Simulation summary

Formula & Case & Theory & Isotropic ¹³C hyperfine coupling a [MHz] & Axial ¹³C hyperfine coupling b (A∥ = a + 2b) [MHz] & Net spin on the atom (in its Voronoi cell) [electrons] \\
\hline
4H-silicon carbide & vanadium substitutional on Si, 4H polytype, charge 0, spin 1/2, on the quasi-cubic site of Si, about Cs symmetry, nucleus: C with 3 Si at 1.87 to 1.88 Å and 1 V at 1.99 Å, 1.99 Å from the atom with the most spin & DD-PBE0 on HSE06 geometries & -17.7 & -1.00 & -0.007 \\
cubic diamond (carbon) & substitutional Nb dopant, charge -1, spin 1, about Td symmetry, nucleus: C with 4 C at 1.52 to 1.55 Å, 3.94 Å from the atom with the most spin, mean of 12 alike & DD-PBE0 on HSE06 geometries & 1.26 & 0.44 & 0.005 \\